First-principles data

| Crystal | System | Theory | Remark | Result |
|---|---|---|---|---|
| a-InGaZnO4 (cooling rate 3 K/ps) | Ga atom (neighbours O at 1.84, 1.85, 1.88 and 1.89 Å; nearest metal Zn at 2.98 Å; 3.36 Å from the defect) at interstitial H (charge +1; as a hydroxyl; nearest metals Zn at 2.3 Å, In at 2.7 Å, In at 2.7 Å, In at 2.8 Å and Zn at 3.0 Å) | r2SCAN meta-GGA | such values missed their lab check; a learned potential made the glass | ⁷¹Ga quadrupolar coupling constant C_Q -19.1 MHz; quadrupolar asymmetry parameter η_Q 0.50 |
| wurtzite MgO with 2 Be for Mg in 16 formula units | one special quasirandom structure, stress-free | DFT-LDA | not checked against measurements; the wurtzite cell's phonons weren't tested | energy relative to the rock-salt phase 91.1 meV per formula unit |
| aqueous Si(OH)3-OSi(OH)3 + HF + H3O⁺ reaction (Si–O cleavage, SiO2 cluster model) | associative route in 1 M pre-associated etchant with 3 extra explicit solvent waters | B3LYP-D4/C-PCM | this method missed its lab check | Gibbs free energy increase at 25 °C between the two points that define the ωB97M-V barrier 48.6 kJ mol⁻¹ |
| m-HfO2 | Li_Hf, total magnetic moment 2 μB for q = +1 and 1 μB for q = 0 | HISS | the same atoms are lower as another defect | configuration-coordinate difference ΔQ between the q = +1 and q = 0 equilibrium geometries 2.95 amu^½ Å; ΔR_max between charge states +1 and 0 0.46 Å |
| bare CoSi2(111), ending in a Si-Co-Si trilayer | Co atom (in C4CoO4; bonded to 4 C, and to Si of the surface; Co-C 1.76 to 1.83 Å, Co-surface Si 2.46 Å) of reacted Co2(CO)8 (split into 2 × C4CoO4 (on Co and Si)), coverage 0.91 per nm² | r²SCAN ΔSCF on r²SCAN+rVV10 geometries | not checked against measurements; other products may be lower; less sure for a transition metal in a compound | binding-energy shift ΔE_B of the Co 2p3/2 level from that of Co bound to 5 C and one Co in gaseous Co2(CO)8 after addition of the adsorbate-free surface's work function φ -1.77 eV; Co 2p3/2 BE shift due to initial-state effects (reference: Co attached to 5 C and one other Co in an isolated Co2(CO)8 molecule, after addition of the work function of the surface without adsorbate) 0.42 eV; ΔBE_final-state(Co 2p3/2) relative to Co bonded to 5 C and Co in Co2(CO)8(g) after adding Φ of the adsorbate-free surface -2.19 eV |
| near-interface V_O, a-Al2O3 on bixbyite In2O3(001) | in bixbyite In2O3, 4.7 Å from interface 1 | r2SCAN meta-GGA | one site in one model; one charge is only metastable; the same calculation in HSE06 missed its lab check | (+2/+1) charge-transition level measured from the valence-band top of bixbyite In2O3 1.75 eV; (+1/0) charge-transition level measured from the valence-band top of bixbyite In2O3 1.93 eV |
| amorphous Ga-Zn-O with Ga:Zn = 1:1 | Ga atom (bonded to 4 O; 3.68 Å from the defect) at an O vacancy holding two H (charge 0; as two H on metals; the missing O was bonded to 2 Ga and 1 Zn; nearest metals Ga at 1.8 Å, Zn at 1.9 Å, Ga at 2.2 Å, Zn at 3.2 Å and Ga at 3.2 Å) | r2SCAN meta-GGA | such values missed their lab check; a learned potential made the glass | ⁷¹Ga quadrupolar coupling constant C_Q 17.8 MHz; quadrupolar asymmetry parameter η_Q 0.66 |
| amorphous 4:2:3 indium-gallium-zinc oxide | O atom (bonded to 3 In; 2.76 Å from the defect) at interstitial H (charge -1; as H on metal; nearest metals In at 1.8 Å, In at 2.1 Å, Zn at 2.5 Å, Ga at 2.5 Å and Zn at 3.2 Å) | HSE06 on r²SCAN geometries | such values missed their lab check; a learned potential made the glass; usually not the lowest form at this charge | ¹⁷O quadrupole coupling C_Q (eQV_zz/h) 4.83 MHz |
| SiF(CH3)2 adsorbed on Ir(111) | - | rev-vdW-DF2 | - | minimum adsorbate–surface Si–Ir distance 2.40 Å; intra-adsorbate C–Si bond length 1.88 Å; intra-adsorbate Si–F bond length 1.64 Å |
| ethylenediamine-mediated hydrolysis of the Si–O linkage in the SiO2 model compound SiF3-OSi(OH)3 under aqueous conditions | 3 additional explicit H₂O, etchant at 1 mol L⁻¹, associative reaction path | r²SCAN-D4/SMD//B3LYP-D4 | this method missed its lab check; the change with temperature is unreliable | log10 of the per-bond transition state theory rate in s⁻¹ at 80 °C in 1 M etchant 6.5 |
| a single Mo adatom on Co(0001) with Al in a quarter of its top layer | - | transition-state theory on RPBE | not checked against measurements; the added element's arrangement is assumed; the prefactor is assumed, and may be tenfold off | adatom-surface atom exchange rate per path at 25 °C 5.2e-12 s⁻¹; adatom-surface atom exchange rate per path at 100 °C 3.2e-07 s⁻¹; adatom-surface atom exchange rate per path at 250 °C 0.090 s⁻¹; adatom-surface atom exchange rate per path at 400 °C 94 s⁻¹ |
| electron-impact fragmentation of MoF(OH) gas into the cation Mo(OH)⁺ and the atomic anion F⁻ | - | ωB97M-V//ωB97X-D3(BJ) | not checked against measurements | thermochemical threshold E_th(0 K) 9.47 eV |
| [Ga(H2O)6]³⁺ + C3H3N2⁻ ⇌ [Ga(C3H4N2)(OH)(H2O)4]²⁺ + H2O in water | ligand, in any protonation state: pyrazole | PBE0-D3(BJ)/SMD//B3LYP-D4 with no outer waters | the same calculation in ωB97M-V/SMD missed its lab check; the method's mean absolute error on like measurements is 8.8 log units | log stability constant (log₁₀ K) at 25 °C 27.2 |
| diffusion of Fe through the fcc Cu lattice | - | RPBE | the same calculation in r2SCAN missed its lab check | migration barrier of the Fe_Cu–V_Cu complex 0.77 eV |
| O3 on a fluorinated rutile TiO2(110) slab with 5.2 terminal and 5.2 bridging F per square nanometre | non-dissociative adsorption, θ = 0.87 nm⁻² | r²SCAN+rVV10 | the surface is metastable, as it has a lower form | q_ads (Bader, net) 0.01 e; E_vac(after adsorption) − E_vac(before adsorption) -0.20 eV |
| reaction of adsorbed Al(CH3) with adsorbed H to form adsorbed Al and adsorbed CH4 on Ru(10-15) | - | rev-vdW-DF2 | this method puts whole depositions too far uphill | reaction energy at infinite separation of the adsorbed species 0.15 eV |